DFT results

V3MnN4 (Pm-3m, #221) / r²SCAN / formation energy: -1.0 eV/atom
TiPt2Zn (I4/mmm) / r²SCAN / formation energy: -0.9 eV/atom
Co4Zr5Sc3Si8 (Pm, #6) / r²SCAN / formation energy: -0.8 eV/atom
PtV2 (Fm-3m, #225) / PBE / formation energy: 0.2 eV/atom
ZrFe3Ba4O12 (P4/mmm, #123) / r²SCAN / formation energy: -2.5 eV/atom
half-Heusler PdLuSb (F-43m, #216) / r2SCAN+rVV10 / formation energy: -1.2 eV/atom
aluminum arsenide / r2SCAN+rVV10 / formation energy: -0.6 eV/atom [lab value: formation enthalpy -27.8 kcal/mol (298 K)]
Ag3NaS2 (C2/m, #12) / r2SCAN+rVV10 / formation energy: -0.4 eV/atom
AuBF4 (Cmcm, #63) / r²SCAN / formation energy: -2.2 eV/atom
iron(III) antimonate (Cm, #8) / r2SCAN+U / formation energy: -1.7 eV/atom
RbLaTi2O6 (Amm2) / PBEsol / formation energy: -3.1 eV/atom
γ-cuprous bromide / r2SCAN+D3 / formation energy: -0.3 eV/atom [lab value: formation enthalpy -104.6 kJ/mol (sphalerite)]